Computed values

At the DFT-r2SCAN level, a hydrogen interstitial defect in HfO$_2$ (hafnium(IV) oxide) (Pca2$_1$) (C1 geometry, q = +1) shows a length of the defect's H-O bond of 0.974 Å, a H···O distance from the defect H atom to the nearest acceptor it points toward of 1.967 Å and a net spin magnetic moment of 0 Bohr magnetons.